According to r2SCAN, Hf5Os6Ga2 (I4/mmm) has a net magnetic moment μ of 0.00 μB/atom.

At the r2SCAN+U level, Na3Dy4Cu24BeO32 (R3) shows a ρ of 6.78 g/cm^3 and an energy relative to competing phases of 62 meV/atom.

At the r2SCAN+rVV10 level, Sc11Ni8Bi11 (C2) shows a ρ of 8.47 g/cm^3, an energy relative to competing phases of 29 meV/atom, a cohesive energy (E_coh) of 4.50 eV per atom and a N(EF) of 0.13 per eV per atom.

According to r2SCAN, the (2 1 0) face of NiBe3 (Fm-3m) (without spin polarization) has a γ_surf of 2.45 J/m².

According to HSE06, AgZnBeAlTe4 (I-4) has a calculated band-gap energy of 2.50 eV.

At the r2SCAN+rVV10 level, Ca3MgTeSe3 (P4/mmm) shows a shallow-donor binding energy in the hydrogenic effective-mass approximation of 36.3 meV, a hydrogenic donor radius of 12.0 Å and an effective static dielectric constant seen by a point charge of 17.0.

According to a learned potential, in random cells that it relaxed and DFT didn't, CdGa7Al7PbAs16 (C2) (pair: Cd Ga) has an E_ord (MLIP energies, cells relaxed with the MLIP and not DFT) of 1 meV/atom.

At the HSE06 level, KSr4P2I3 (P-3m1) shows a calculated min. direct gap of 2.60 eV.

At the r2SCAN+rVV10 level, PaZr4Ti2MoSe16 (C2/m) shows a ρ of 5.67 g/cm^3, an energy relative to competing phases of 45 meV/atom and a cohesive energy (E_coh) of 5.09 eV per atom.

At the r2SCAN level, La2Ti3O9 (C2/m) shows a mean atomic volume of 12.5 Å³/atom.

According to r2SCAN, LiBeN (F-43m) has a calculated min. direct gap of 5.89 eV.

At the r2SCAN level, the (1 0 0) face of Cr2VBO6 (P21/c) shows a γ_surf of 1.71 J/m².

According to r2SCAN+rVV10, ordered Mg0.5Cd0.5Te0.25Se0.75 (C2) has a shear modulus μ of 15 GPa and a Young's modulus E of 41 GPa.

According to r2SCAN, ordered RaHf0.5Ti0.5O3 (Fm-3m) has a mean atomic volume of 14.1 Å³/atom.

According to r2SCAN, Sr2Lu4Si9CN16 (Cm) (without spin polarization) has a mean atomic volume of 12.3 Å³/atom.

According to r2SCAN, Ta2WN5 (C2/m) has a mean atomic volume of 12.5 Å³/atom.

At the r2SCAN level, Cr5C4 (I4/m) shows a largest atomic magnetic moment of 2.08 μ_B, a saturation magnetization of 0.43 T, a modulus of the electron spin polarization P(EF) of 47 % and an energy by which FM order is favored over the best competing order of -44 meV per magnetic atom.

According to r2SCAN+rVV10, Li7Ag2As3 (P63cm) has a K0 of 43 GPa.

According to r2SCAN+rVV10, Pb7MoS24 (Pm) has a mean atomic volume of 24.9 Å³/atom.

According to HSE06, NaTi7V7O24(SO4) (P1) has a calculated band-gap energy of 2.57 eV.

At the r2SCAN level, barium hexafluorohafnate (R-3) shows a ρ of 6.02 g/cm^3, an energy relative to competing phases of 29 meV/atom and a cohesive energy (E_coh) of 5.87 eV per atom.

According to r2SCAN, the (1 -1 1) face of Cu11Au7Si2 (P1) has a γ_surf of 1.23 J/m².

At the r2SCAN level, the (0001) surface of TiTaAuN (R-3m) (remark: on (0001), next to Au) shows a r2SCAN H2O* dissociation barrier of 1.60 eV, a DFT-r2SCAN reaction barrier for H2O dissociation starting from the free molecule and clean surface of 1.31 eV, a final-state energy for H2O dissociation onto adjacent sites (r2SCAN) of 0.86 eV and an ETS(H2O dissociation, r²SCAN) of 1.31 eV.

At the r2SCAN level, the (1 1 0) face of strontium hafnate (Pnma) shows a γ_surf of 1.33 J/m².